Within HSE06 on r²SCAN geometries, an O atom (bonded to 1 In and 2 Ga; 3.57 Å from the defect) at an O vacancy (charge +2; the missing O was bonded to 1 In, 1 Ga and 1 Zn; nearest metals Zn at 2.4 Å, Ga at 2.8 Å, In at 2.9 Å, Ga at 3.1 Å and Ga at 3.2 Å) in a-In–Ga–Zn–O with cation ratio In:Ga:Zn = 1:2:1 (remark: such values missed their lab check; a learned potential made the glass) is found to have a nuclear quadrupole coupling constant C_Q of ¹⁷O of 4.74 MHz.